Computed values

r2SCAN ΔSCF on r2SCAN+rVV10 geometries predicts that a surface Mo atom (bonded to 10 Mo, and to Cl and Hf of the adsorbate; 0.1 Å above the adsorbate-free surface's top heavy atom; one of 4 alike) beside intact adsorbed HfCl4 on adsorbate-free Mo (110) facet (surface coverage 0.89 nm⁻²) (remark: its lab check passed, but had no case like this) has a Mo 3d5/2 BE (vs. EF, one-point calibration to experiment) of 227.76 eV, a Mo 3d5/2 chemical shift referenced to the substrate's own Mo 3d5/2 line of -0.13 eV, a Mo 3d5/2 core-level shift excluding final-state screening, relative to the same line of the substrate of -0.06 eV and a Mo 3d5/2 XPS shift due to final-state effects, measured from the substrate's own peak of -0.07 eV.